Relaxed structures from a DFT study of B on O's site in Ta2O5 (C2/c)

They can include metastable forms and reference structures, such as a clean host or a free molecule. Learned potentials proposed many of the starting structures, and made any amorphous part.

A periodic cell (BO49Ta20, charge -1, atomic moments summing to 1.4 μB), relaxed in r2SCAN with forces of up to 0.22 eV/Å left:
70
Lattice="6.4114 -7.3006 0.0282 -7.7548 -2.4335 5.341 -5.068 -7.3006 -5.3974" pbc="T T T"
Ta -0.766 -13.429 -4.19
O -5.413 -6.858 -4.094
Ta -3.596 -10.986 -3.916
Ta -3.67 -6.093 -3.908
O -1.776 -14.949 -3.381
O -1.728 -10.089 -3.386
O -4.257 -9.485 -2.835
O 2.056 -12.014 -2.694
O -0.763 -12.431 -2.626
O -7.171 -9.998 -2.598
O -0.753 -7.51 -2.58
O -3.226 -11.837 -2.018
O 3.142 -9.408 -2.033
O -3.244 -7.009 -2.002
O 0.425 -9.818 -1.752
Ta -1.154 -10.862 -1.521
Ta -7.824 -8.509 -1.478
O -6.052 -12.677 -1.385
O -6.036 -7.816 -1.381
Ta -1.481 -6.069 -1.393
Ta -4.255 -13.321 -1.257
Ta 2.086 -6.048 -1.268
O 0.309 -5.353 -1.331
Ta -4.272 -8.559 -1.229
Ta 1.879 -10.99 -1.105
O -2.422 -14.254 -0.692
O -8.849 -11.816 -0.723
O -2.349 -9.46 -0.667
O 3.945 -6.971 -0.685
O -2.551 -4.581 -0.642
O -4.933 -14.82 -0.085
O -4.901 -10.018 -0.132
O 1.452 -7.543 -0.108
B -6.158 -4.78 -0.095
O 1.477 -2.703 -0.09
O -7.831 -14.344 0.085
O -1.126 -12.038 0.139
O -7.833 -9.448 0.101
O -1.471 -2.197 0.111
O -1.391 -7.046 0.159
O -3.911 -7.615 0.617
O -3.838 -12.482 0.654
O -10.344 -10.077 0.664
O 2.466 -5.22 0.676
O -4.002 -2.785 0.676
O -6.715 -11.668 1.15
Ta -8.507 -10.943 1.226
Ta -2.099 -8.554 1.242
Ta -2.094 -3.685 1.23
O -0.318 -9.269 1.333
O -6.762 -6.883 1.349
Ta -8.525 -6.226 1.263
O -0.32 -4.377 1.347
Ta -4.967 -6.05 1.383
Ta -4.976 -11.02 1.467
Ta 1.443 -8.51 1.465
O -3.112 -10.071 1.999
O -9.57 -7.665 2.01
O -3.116 -5.19 1.989
O -5.656 -9.483 2.517
O 0.774 -7.041 2.589
O -5.626 -4.607 2.573
O -2.112 -7.558 2.8
O -8.482 -5.143 2.764
O -4.625 -6.961 3.367
O -4.611 -2.079 3.374
Ta -2.822 -10.981 3.892
Ta -2.782 -6.056 3.918
O -1.028 -10.255 4.032
Ta -5.657 -3.622 4.129

A periodic cell (BO49Ta20, charge +1), relaxed in r2SCAN with forces of up to 0.23 eV/Å left:
70
Lattice="6.4114 -7.3006 0.0282 -7.7548 -2.4335 5.341 -5.068 -7.3006 -5.3974" pbc="T T T"
Ta -0.769 -13.418 -4.157
O -5.41 -6.842 -4.086
Ta -3.621 -11.003 -3.929
Ta -3.654 -6.131 -3.95
O -1.782 -14.959 -3.389
O -1.732 -10.089 -3.385
O -4.274 -9.482 -2.864
O 2.045 -12.016 -2.682
O -0.745 -12.421 -2.588
O -7.2 -10.016 -2.613
O -0.766 -7.492 -2.582
O -3.221 -11.826 -2.024
O 3.124 -9.397 -2.045
O -3.246 -6.995 -2.016
O 0.422 -9.772 -1.817
Ta -1.148 -10.821 -1.527
Ta -7.81 -8.514 -1.476
O -6.026 -12.657 -1.372
O -6.032 -7.808 -1.388
Ta -1.479 -6.075 -1.384
Ta -4.221 -13.321 -1.279
Ta -4.263 -8.547 -1.282
O 0.309 -5.361 -1.318
Ta 1.966 -10.88 -1.237
Ta 2.055 -6.118 -1.204
O -2.398 -14.234 -0.694
O -8.848 -11.818 -0.724
O -2.351 -9.44 -0.671
O 3.946 -6.971 -0.671
O -2.602 -4.585 -0.664
O -4.889 -9.995 -0.158
O -4.92 -14.801 -0.075
O 1.433 -7.602 -0.108
B -6.109 -4.741 -0.09
O 1.481 -2.724 -0.103
O -7.837 -14.343 0.093
O -7.837 -9.451 0.1
O -1.517 -2.221 0.1
O -1.036 -12.01 0.153
O -1.412 -7.037 0.174
O -3.795 -12.454 0.646
O -3.948 -7.594 0.628
O -4.06 -2.852 0.648
O -10.342 -10.076 0.653
O 2.459 -5.241 0.692
O -6.689 -11.651 1.131
Ta -8.483 -10.951 1.237
Ta -2.128 -3.712 1.225
Ta -2.078 -8.558 1.254
O -6.737 -6.881 1.34
Ta -8.576 -6.193 1.267
O -0.346 -4.385 1.338
Ta -4.964 -10.958 1.435
O -0.322 -9.287 1.353
Ta 1.446 -8.545 1.499
Ta -4.979 -6.238 1.568
O -3.106 -10.067 2.009
O -9.572 -7.631 2.016
O -3.173 -5.238 1.981
O -5.644 -9.457 2.512
O -5.647 -4.616 2.537
O 0.765 -7.052 2.583
O -2.141 -7.554 2.81
O -8.491 -5.132 2.759
O -4.676 -6.954 3.406
O -4.614 -2.096 3.366
Ta -2.789 -10.946 3.92
Ta -2.722 -6.039 3.949
O -1.012 -10.261 4.065
Ta -5.634 -3.659 4.118

A periodic cell (BO49Ta20, charge +3), relaxed in r2SCAN with forces of up to 0.39 eV/Å left:
70
Lattice="6.4114 -7.3006 0.0282 -7.7548 -2.4335 5.341 -5.068 -7.3006 -5.3974" pbc="T T T"
Ta -0.738 -13.426 -4.142
O -5.388 -6.849 -4.098
Ta -3.553 -10.979 -4.015
Ta -3.635 -6.094 -3.995
O -1.806 -14.977 -3.409
O -1.762 -10.096 -3.426
O -4.303 -9.466 -2.985
O 2.059 -11.958 -2.794
O -0.775 -12.469 -2.571
O -7.204 -10.021 -2.612
O -0.763 -7.588 -2.569
O -3.274 -11.815 -2.051
O -3.272 -6.979 -2.076
O 3.107 -9.375 -2.04
Ta -1.42 -10.961 -1.455
Ta -7.825 -8.498 -1.471
Ta -1.448 -6.116 -1.475
O -6.073 -12.627 -1.353
Ta -4.283 -8.539 -1.403
O -6.051 -7.798 -1.416
Ta 2.217 -10.872 -1.347
O 0.382 -10.357 -1.27
O 0.321 -5.393 -1.346
Ta -4.29 -13.293 -1.227
Ta 2.067 -6.157 -1.2
O -8.859 -11.821 -0.751
O -2.462 -14.257 -0.721
O -2.449 -9.398 -0.737
O 3.962 -6.97 -0.703
O -2.591 -4.591 -0.661
O -4.964 -10.024 -0.262
O -4.973 -14.849 -0.182
O 1.462 -7.681 -0.168
O 1.47 -2.763 -0.242
O -7.848 -14.352 0.099
O -1.463 -11.892 0.132
O -7.837 -9.479 0.094
O -1.438 -7.054 0.115
O -1.621 -2.232 0.093
O -3.96 -7.666 0.543
O -10.362 -10.081 0.592
O -3.948 -12.498 0.658
O 2.464 -5.262 0.663
O -4.229 -3.01 0.789
Ta -8.448 -10.995 1.201
Ta -2.069 -8.574 1.201
O -6.723 -6.767 1.221
Ta -8.541 -6.092 1.206
B -4.937 -4.174 1.153
O -6.703 -11.692 1.339
Ta -4.953 -10.88 1.348
O -0.274 -4.424 1.328
Ta -2.008 -3.751 1.27
O -0.331 -9.259 1.388
Ta -4.925 -6.397 1.523
Ta 1.381 -8.381 1.57
O -3.124 -10.103 1.978
O -9.559 -7.635 1.954
O -3.127 -5.252 1.983
O -5.565 -4.38 2.35
O -5.615 -9.399 2.464
O 0.683 -6.937 2.523
O -2.194 -7.571 2.764
O -8.53 -5.148 2.791
O -4.7 -6.906 3.387
O -4.646 -2.048 3.356
Ta -2.762 -10.932 3.92
Ta -2.746 -6.078 3.937
O -0.988 -10.263 4.054
Ta -5.613 -3.591 4.199

A periodic cell (BO49Ta20, charge -2, atomic moments summing to 0.7 μB), relaxed in r2SCAN with forces of up to 0.29 eV/Å left:
70
Lattice="6.4114 -7.3006 0.0282 -7.7548 -2.4335 5.341 -5.068 -7.3006 -5.3974" pbc="T T T"
Ta -0.768 -13.443 -4.207
O -5.419 -6.885 -4.13
Ta -3.595 -10.992 -3.912
Ta -3.699 -6.067 -3.893
O -1.779 -14.953 -3.384
O -1.73 -10.098 -3.391
O -4.256 -9.493 -2.829
O -0.782 -12.446 -2.652
O 2.053 -12.025 -2.721
O -7.178 -10.01 -2.601
O -0.754 -7.528 -2.574
O 3.154 -9.401 -2.05
O -3.234 -11.846 -2.021
O -3.247 -7.017 -2.007
O 0.441 -9.864 -1.765
Ta -1.151 -10.895 -1.511
Ta -7.838 -8.518 -1.484
O -6.065 -12.683 -1.396
O -6.044 -7.838 -1.398
Ta -1.487 -6.071 -1.409
Ta -4.274 -13.338 -1.258
Ta 2.085 -6.039 -1.288
O 0.301 -5.35 -1.349
Ta -4.277 -8.564 -1.221
Ta 1.817 -11.051 -1.04
O -2.438 -14.273 -0.697
O -8.855 -11.823 -0.728
O -2.346 -9.463 -0.673
O 3.93 -6.976 -0.699
O -2.564 -4.593 -0.64
O -4.945 -14.829 -0.105
O -4.9 -10.021 -0.126
O 1.44 -7.538 -0.124
B -6.184 -4.779 -0.109
O 1.468 -2.704 -0.085
O -7.836 -14.35 0.074
O -1.179 -12.068 0.133
O -7.834 -9.453 0.097
O -1.384 -7.043 0.147
O -1.461 -2.194 0.108
O -3.852 -12.491 0.649
O -3.901 -7.61 0.608
O -10.343 -10.088 0.664
O 2.456 -5.223 0.661
O -3.984 -2.755 0.685
O -6.729 -11.667 1.143
Ta -8.53 -10.947 1.22
Ta -2.115 -8.548 1.225
Ta -2.099 -3.679 1.218
O -0.324 -9.261 1.323
O -6.758 -6.873 1.33
Ta -8.52 -6.229 1.252
Ta -4.977 -5.98 1.312
O -0.324 -4.374 1.34
Ta 1.435 -8.507 1.447
Ta -4.987 -11.041 1.476
O -3.113 -10.072 1.988
O -9.561 -7.682 1.997
O -3.113 -5.186 1.987
O -5.664 -9.485 2.506
O 0.774 -7.034 2.573
O -5.63 -4.609 2.583
O -2.107 -7.561 2.792
O -8.489 -5.162 2.773
O -4.62 -6.969 3.357
O -4.62 -2.077 3.374
Ta -2.836 -10.995 3.874
Ta -2.802 -6.065 3.902
O -1.037 -10.259 4.008
Ta -5.67 -3.617 4.133

A periodic cell (BO49Ta20, atomic moments summing to 0.7 μB), relaxed in r2SCAN with forces of up to 0.19 eV/Å left:
70
Lattice="6.4114 -7.3006 0.0282 -7.7548 -2.4335 5.341 -5.068 -7.3006 -5.3974" pbc="T T T"
Ta -0.765 -13.428 -4.181
O -5.41 -6.851 -4.088
Ta -3.608 -10.998 -3.932
Ta -3.655 -6.117 -3.934
O -1.776 -14.953 -3.379
O -1.737 -10.087 -3.386
O -4.274 -9.488 -2.849
O 2.053 -12.018 -2.683
O -0.76 -12.429 -2.613
O -7.188 -10.005 -2.604
O -0.763 -7.499 -2.583
O -3.221 -11.827 -2.018
O 3.127 -9.393 -2.032
O -3.25 -7.007 -2.009
O 0.413 -9.793 -1.78
Ta -1.16 -10.854 -1.529
Ta -7.815 -8.51 -1.473
O -6.038 -12.664 -1.376
O -6.034 -7.811 -1.381
Ta -1.482 -6.073 -1.392
Ta -4.236 -13.318 -1.265
Ta -4.264 -8.556 -1.263
O 0.3 -5.355 -1.317
Ta 1.928 -10.905 -1.197
Ta 2.069 -6.073 -1.249
O -2.413 -14.242 -0.685
O -8.851 -11.819 -0.724
O -2.354 -9.452 -0.666
O 3.944 -6.969 -0.678
O -2.598 -4.595 -0.644
O -4.93 -14.811 -0.08
O -4.9 -9.996 -0.14
O 1.448 -7.567 -0.107
B -6.116 -4.784 -0.117
O 1.477 -2.713 -0.101
O -7.834 -14.344 0.092
O -1.056 -12.042 0.143
O -7.84 -9.451 0.102
O -1.489 -2.213 0.103
O -1.402 -7.049 0.161
O -3.923 -7.584 0.623
O -3.824 -12.465 0.653
O -10.346 -10.078 0.655
O 2.459 -5.23 0.686
O -4.022 -2.803 0.658
O -6.702 -11.658 1.144
Ta -8.494 -10.952 1.232
Ta -2.117 -3.698 1.231
O -0.314 -9.281 1.342
Ta -2.076 -8.559 1.251
Ta -8.54 -6.219 1.272
O -0.336 -4.378 1.341
Ta -4.962 -10.992 1.443
O -6.767 -6.887 1.391
Ta 1.452 -8.52 1.478
Ta -4.966 -6.155 1.474
O -3.113 -10.063 2.001
O -9.582 -7.652 2.017
O -3.136 -5.216 1.996
O -5.655 -9.476 2.518
O -5.638 -4.61 2.545
O 0.775 -7.041 2.587
O -2.119 -7.557 2.806
O -8.497 -5.126 2.761
O -4.645 -6.964 3.382
O -4.614 -2.087 3.37
Ta -2.801 -10.961 3.909
Ta -2.75 -6.047 3.935
O -1.015 -10.255 4.046
Ta -5.643 -3.639 4.116

A periodic cell (BO49Ta20, charge +2, atomic moments summing to 0.8 μB), relaxed in r2SCAN with forces of up to 0.26 eV/Å left:
70
Lattice="6.4114 -7.3006 0.0282 -7.7548 -2.4335 5.341 -5.068 -7.3006 -5.3974" pbc="T T T"
Ta -0.753 -13.391 -4.16
O -5.403 -6.847 -4.074
Ta -3.667 -10.976 -4.033
Ta -3.641 -6.166 -3.944
O -1.773 -14.949 -3.393
O -1.761 -10.07 -3.423
O -4.256 -9.492 -2.858
O 2.108 -11.952 -2.752
O -0.745 -12.432 -2.577
O -7.119 -9.976 -2.557
O -0.727 -7.61 -2.544
O -3.279 -11.839 -1.994
O 3.14 -9.38 -2.026
O -3.25 -6.98 -2.043
Ta -1.612 -10.914 -1.653
Ta -7.826 -8.442 -1.491
Ta -1.378 -6.147 -1.459
O -6.068 -12.64 -1.367
O -6.049 -7.739 -1.396
Ta 2.35 -10.903 -1.272
Ta -4.305 -8.49 -1.302
O 0.351 -5.357 -1.347
Ta -4.333 -13.414 -1.248
Ta 2.114 -6.102 -1.243
O 0.386 -10.716 -0.906
O -2.433 -14.228 -0.695
O -8.853 -11.813 -0.72
O -2.421 -9.413 -0.68
O 3.97 -6.952 -0.687
O -2.539 -4.617 -0.671
O -4.961 -9.985 -0.2
O 1.452 -7.612 -0.165
O 1.436 -2.7 -0.179
O -4.961 -14.857 -0.119
B 0.222 -11.833 -0.017
O -7.841 -14.327 0.097
O -1.147 -11.978 0.132
O -7.814 -9.439 0.094
O -1.402 -7.064 0.138
O -1.466 -2.205 0.076
O -3.853 -12.475 0.645
O -10.338 -10.08 0.646
O -3.961 -7.564 0.596
O 2.459 -5.22 0.685
O -3.939 -2.806 0.677
Ta -8.438 -10.932 1.152
Ta -2.067 -8.539 1.234
Ta -8.556 -6.165 1.25
O -6.699 -11.698 1.344
O -6.739 -6.834 1.317
O -0.351 -4.388 1.288
Ta -2.116 -3.646 1.297
Ta -4.934 -10.926 1.369
O -0.317 -9.26 1.376
Ta 1.458 -8.523 1.454
Ta -4.99 -6.145 1.483
O -3.116 -10.077 1.984
O -9.529 -7.671 1.99
O -3.15 -5.187 1.986
O -5.616 -9.46 2.498
O 0.775 -7.045 2.55
O -5.642 -4.579 2.522
O -2.127 -7.561 2.807
O -8.508 -5.107 2.76
O -4.646 -6.938 3.347
O -4.574 -2.081 3.352
Ta -2.702 -10.894 3.923
Ta -2.768 -6.07 3.911
O -0.965 -10.182 4.058
Ta -5.597 -3.616 4.093

A periodic cell (BO49Ta20, charge +5), relaxed in r2SCAN with forces of up to 0.39 eV/Å left:
70
Lattice="6.4114 -7.3006 0.0282 -7.7548 -2.4335 5.341 -5.068 -7.3006 -5.3974" pbc="T T T"
Ta -0.747 -13.415 -4.182
Ta -3.69 -11.011 -4.096
O -5.395 -6.843 -4.076
Ta -3.714 -5.999 -3.817
O -1.809 -14.974 -3.381
O -1.67 -10.087 -3.362
O -4.221 -9.498 -2.955
O 2.004 -11.869 -2.719
O -7.123 -9.992 -2.556
O -0.743 -12.498 -2.544
O -0.722 -7.579 -2.525
O -3.271 -11.861 -2.04
O 3.178 -9.343 -2.03
O -3.258 -6.957 -2.043
Ta -1.579 -11.02 -1.646
Ta -7.754 -8.471 -1.454
O -6.047 -12.666 -1.35
Ta -4.245 -8.554 -1.373
O -6.012 -7.769 -1.387
Ta -1.392 -6.124 -1.44
O 0.345 -5.379 -1.319
Ta -4.305 -13.454 -1.23
Ta 2.318 -10.773 -1.23
Ta 2.083 -6.192 -1.209
O 0.367 -10.647 -0.826
O -2.408 -14.222 -0.709
O -8.841 -11.81 -0.689
O -2.438 -9.398 -0.726
O 3.97 -6.982 -0.679
O -2.645 -4.624 -0.642
O -4.962 -10.017 -0.258
O 1.48 -2.753 -0.273
O 1.418 -7.678 -0.164
O -4.94 -14.883 -0.112
O -7.852 -14.345 0.098
O -7.83 -9.466 0.119
O -1.418 -2.229 0.087
O -1.365 -7.086 0.154
O -1.343 -11.703 0.274
O -3.876 -12.496 0.625
B -0.099 -11.025 0.582
O -3.936 -7.611 0.582
O -10.376 -10.05 0.706
O 2.457 -5.256 0.685
O -3.878 -2.756 0.659
Ta -8.336 -10.979 1.238
O -0.294 -9.602 1.243
Ta -2.053 -8.567 1.197
Ta -8.535 -6.136 1.242
Ta -4.864 -10.893 1.34
O -6.744 -6.856 1.264
O -5.597 -4.522 1.278
O -0.353 -4.425 1.275
Ta -2.128 -3.674 1.304
O -6.635 -11.713 1.429
Ta 1.503 -8.513 1.506
Ta -4.951 -6.32 1.574
O -3.092 -10.088 1.963
O -9.552 -7.609 2.026
O -3.193 -5.206 2.047
O -5.585 -9.417 2.47
O 0.671 -7.136 2.56
O -2.169 -7.587 2.77
O -8.483 -5.136 2.786
O -4.59 -2.167 3.321
O -4.737 -6.876 3.371
Ta -2.662 -10.931 3.943
Ta -2.722 -6.064 3.923
O -0.884 -10.252 3.978
Ta -5.532 -3.47 4.421

A periodic cell (BO49Ta20, charge +4, atomic moments summing to 0.6 μB), relaxed in r2SCAN with forces of up to 0.29 eV/Å left:
70
Lattice="6.4114 -7.3006 0.0282 -7.7548 -2.4335 5.341 -5.068 -7.3006 -5.3974" pbc="T T T"
Ta -0.751 -13.449 -4.114
O -5.393 -6.852 -4.082
Ta -3.506 -10.985 -3.986
Ta -3.659 -6.066 -3.984
O -1.822 -14.985 -3.408
O -1.747 -10.095 -3.418
O -4.3 -9.463 -2.998
O 2.064 -11.921 -2.778
O -7.148 -9.977 -2.655
O -0.774 -12.462 -2.564
O -0.76 -7.568 -2.57
O 3.124 -9.324 -2.072
O -3.279 -6.96 -2.076
O -3.267 -11.816 -2.047
Ta -7.82 -8.488 -1.488
Ta -1.44 -6.077 -1.508
O -6.095 -12.629 -1.384
Ta -1.396 -10.953 -1.44
Ta 2.25 -10.796 -1.361
Ta -4.288 -8.519 -1.426
O -6.061 -7.776 -1.418
Ta -4.318 -13.302 -1.265
O 0.402 -10.354 -1.25
O 0.334 -5.405 -1.314
Ta 2.056 -6.231 -1.15
O -2.493 -14.27 -0.746
O -8.869 -11.833 -0.728
O -2.454 -9.385 -0.743
O 3.979 -6.955 -0.706
O -2.567 -4.536 -0.667
O -4.98 -10.004 -0.292
O -4.989 -14.833 -0.18
O 1.496 -7.787 -0.181
O 1.447 -2.777 -0.233
O -7.825 -14.353 0.128
O -1.429 -11.912 0.13
O -7.851 -9.493 0.067
O -1.458 -7.012 0.096
O -1.538 -2.149 0.052
O -3.972 -12.475 0.629
O -10.383 -10.078 0.59
O -4.006 -7.657 0.553
O 2.47 -5.287 0.669
O -4.19 -3.126 0.801
Ta -8.441 -10.976 1.202
Ta -2.085 -8.509 1.153
O -6.878 -6.931 1.236
Ta -8.617 -6.063 1.177
Ta -1.873 -3.624 1.183
O -6.701 -11.679 1.344
Ta -4.97 -10.844 1.321
O -0.227 -4.448 1.329
O -0.371 -9.259 1.377
Ta 1.35 -8.453 1.587
Ta -5.124 -6.579 1.609
B -4.422 -4.251 1.615
O -3.127 -10.061 1.956
O -9.59 -7.621 1.96
O -3.264 -5.02 1.959
O -5.614 -9.352 2.445
O -5.528 -4.55 2.387
O 0.68 -6.976 2.502
O -2.231 -7.468 2.7
O -8.532 -5.127 2.768
O -4.633 -2.137 3.302
O -4.688 -6.957 3.441
Ta -2.723 -10.852 3.832
O -0.964 -10.207 4.004
Ta -2.77 -6.096 3.989
Ta -5.633 -3.622 4.249

A periodic cell (BO49Ta20, charge -3), relaxed in r2SCAN with forces of up to 0.20 eV/Å left:
70
Lattice="6.4114 -7.3006 0.0282 -7.7548 -2.4335 5.341 -5.068 -7.3006 -5.3974" pbc="T T T"
Ta -0.757 -13.42 -4.151
O -5.427 -6.794 -4.169
Ta -3.636 -10.975 -3.939
Ta -3.597 -6.188 -3.834
O -1.793 -14.947 -3.386
O -1.76 -10.107 -3.399
O 2.073 -11.742 -2.935
O -4.281 -9.476 -2.914
O -0.737 -12.457 -2.564
O -7.212 -10.005 -2.615
O -0.744 -7.627 -2.569
O -3.254 -11.83 -2.033
O 3.155 -9.368 -1.941
B -3.516 -6.695 -1.841
Ta -1.431 -10.966 -1.457
Ta -7.848 -8.506 -1.483
Ta -1.59 -6.179 -1.512
O -6.082 -12.637 -1.392
O 0.337 -5.299 -1.37
Ta 2.141 -10.951 -1.299
O 0.345 -10.238 -1.328
Ta -4.255 -8.502 -1.31
O -6.112 -7.878 -1.33
Ta -4.328 -13.432 -1.218
Ta 2.019 -6.01 -1.234
O -8.848 -11.825 -0.752
O -2.425 -14.241 -0.711
O -2.455 -9.443 -0.678
O 3.967 -6.948 -0.67
O -2.426 -4.406 -0.683
O -4.955 -14.827 -0.159
O -4.93 -5.139 -0.164
O 1.471 -2.731 -0.15
O -5.014 -10.031 -0.126
O 1.428 -7.565 -0.137
O -7.872 -14.299 0.107
O -1.39 -11.911 0.122
O -7.873 -9.486 0.1
O -1.403 -7.035 0.191
O -1.407 -2.115 0.164
O -10.357 -10.126 0.628
O -3.908 -12.485 0.669
O 2.455 -5.226 0.68
O -3.957 -2.759 0.681
O -3.972 -7.703 0.761
Ta -8.486 -11.002 1.188
Ta -2.096 -8.498 1.223
Ta -8.516 -6.093 1.227
Ta -2.111 -3.681 1.194
O -6.722 -11.698 1.329
O -0.332 -9.274 1.348
O -6.732 -6.804 1.3
O -0.337 -4.388 1.335
Ta -4.951 -10.932 1.433
Ta 1.425 -8.535 1.435
Ta -4.957 -6.123 1.406
O -9.484 -7.641 1.891
O -3.111 -10.083 2.006
O -3.115 -5.225 1.976
O -5.65 -9.467 2.545
O 0.775 -7.035 2.549
O -5.625 -4.615 2.525
O -2.093 -7.592 2.842
O -8.512 -5.123 2.793
O -4.619 -6.947 3.35
O -4.651 -2.101 3.344
Ta -2.788 -10.908 3.946
Ta -2.771 -6.079 3.915
O -0.993 -10.227 4.01
Ta -5.645 -3.643 4.101

A periodic cell (BO49Ta20, charge -1), relaxed in r2SCAN with forces of up to 0.20 eV/Å left:
70
Lattice="6.4114 -7.3006 0.0282 -7.7548 -2.4335 5.341 -5.068 -7.3006 -5.3974" pbc="T T T"
Ta -0.748 -13.412 -4.127
Ta -3.667 -10.99 -3.973
O -5.393 -6.803 -4.041
Ta -3.618 -6.061 -3.856
O -1.767 -14.946 -3.374
O -1.816 -10.123 -3.434
O -4.404 -9.632 -2.838
O 2.082 -11.931 -2.729
O -0.735 -12.437 -2.561
O -1.287 -7.662 -2.575
O -7.155 -10.001 -2.535
B -2.72 -7.41 -2.317
O -3.259 -11.867 -2.036
O 3.138 -9.408 -1.98
Ta -1.496 -10.965 -1.468
O 0.371 -5.487 -1.515
O -6.068 -12.665 -1.356
O 0.284 -10.184 -1.362
Ta -7.829 -8.478 -1.438
O -6.072 -7.734 -1.392
Ta -4.315 -8.521 -1.317
Ta -1.521 -5.908 -1.341
Ta -4.309 -13.424 -1.215
Ta 2.034 -10.855 -1.198
Ta 2.122 -6.067 -1.243
O -2.399 -14.23 -0.695
O -8.85 -11.842 -0.72
O -2.448 -9.434 -0.656
O 3.984 -6.959 -0.669
O -2.511 -4.439 -0.648
O -4.86 -14.946 -0.223
O -4.909 -10.083 -0.195
O 1.47 -7.599 -0.153
O -4.977 -5.113 -0.151
O 1.434 -2.717 -0.16
O -7.839 -14.327 0.107
O -1.427 -11.873 0.132
O -7.813 -9.44 0.147
O -1.406 -6.984 0.199
O -1.45 -2.142 0.152
O -10.318 -10.082 0.498
O -3.959 -7.649 0.647
O -3.942 -12.526 0.672
O 2.46 -5.242 0.673
O -3.969 -2.773 0.682
Ta -8.56 -11.027 1.107
Ta -2.091 -8.523 1.186
Ta -8.482 -6.076 1.227
O -0.376 -4.428 1.238
O -0.324 -9.241 1.345
O -6.722 -6.818 1.301
Ta -2.112 -3.632 1.281
O -6.772 -11.613 1.389
Ta -4.944 -10.946 1.407
Ta -4.964 -6.097 1.415
Ta 1.436 -8.494 1.466
O -3.11 -10.093 1.996
O -9.538 -7.526 1.962
O -3.11 -5.205 1.995
O -5.577 -9.467 2.507
O 0.78 -7.006 2.535
O -5.614 -4.605 2.522
O -2.114 -7.6 2.819
O -8.473 -5.123 2.811
O -4.616 -6.952 3.346
O -4.594 -2.088 3.331
Ta -2.781 -10.93 3.926
Ta -2.755 -6.118 3.899
O -1.017 -10.197 4.012
Ta -5.672 -3.602 4.101

A periodic cell (BO49Ta20, charge +1), relaxed in r2SCAN with forces of up to 0.33 eV/Å left:
70
Lattice="6.4114 -7.3006 0.0282 -7.7548 -2.4335 5.341 -5.068 -7.3006 -5.3974" pbc="T T T"
Ta -0.758 -13.416 -4.122
O -5.416 -6.795 -4.145
Ta -3.564 -10.919 -3.974
Ta -3.564 -6.196 -3.976
O -1.819 -14.961 -3.389
O -1.744 -10.115 -3.408
O -4.17 -9.281 -2.934
O -7.212 -10.015 -2.583
O -0.92 -7.574 -2.567
O -0.761 -12.461 -2.544
O -4.34 -4.967 -2.506
O -3.28 -11.799 -2.011
O 3.127 -9.394 -2.029
Ta -7.868 -8.493 -1.471
B -4.334 -6.058 -1.53
Ta -1.444 -10.943 -1.436
O 0.389 -10.29 -1.35
Ta -1.388 -6.04 -1.442
O 0.378 -5.317 -1.405
O -6.062 -12.63 -1.337
Ta -4.242 -8.398 -1.316
O -6.143 -7.897 -1.338
Ta -4.282 -13.337 -1.236
Ta 2.108 -6.111 -1.218
Ta 2.19 -10.746 -1.133
O -2.47 -14.233 -0.689
O -8.865 -11.83 -0.74
O -2.42 -9.381 -0.714
O 3.955 -6.958 -0.694
O -2.418 -4.487 -0.691
O -4.783 -5.444 -0.334
O -4.967 -9.956 -0.219
O 1.448 -2.745 -0.2
O -4.966 -14.821 -0.072
O 1.424 -7.602 -0.143
O -7.865 -14.326 0.107
O -1.42 -11.897 0.135
O -7.908 -9.465 0.131
O -1.467 -7.018 0.115
O -1.49 -2.159 0.133
O -10.391 -10.127 0.6
O -3.939 -12.477 0.669
O -3.952 -7.688 0.709
O 2.449 -5.206 0.683
O -4.016 -2.843 0.67
Ta -8.475 -10.982 1.189
Ta -2.111 -8.539 1.231
Ta -8.522 -6.09 1.225
O -6.72 -11.669 1.336
Ta -4.948 -10.885 1.331
O -0.34 -9.25 1.337
O -6.732 -6.799 1.295
Ta -2.051 -3.696 1.277
O -0.281 -4.343 1.401
Ta 1.398 -8.486 1.499
Ta -4.957 -6.188 1.523
O -9.571 -7.606 1.946
O -3.126 -10.079 1.989
O -3.113 -5.224 1.979
O -5.63 -4.577 2.416
O -5.64 -9.46 2.519
O 0.731 -7.024 2.576
O -2.088 -7.565 2.811
O -8.521 -5.117 2.795
O -4.615 -6.965 3.327
O -4.662 -2.113 3.324
Ta -2.729 -10.91 3.941
Ta -2.732 -6.081 3.935
O -0.972 -10.226 4.026
Ta -5.616 -3.675 4.046
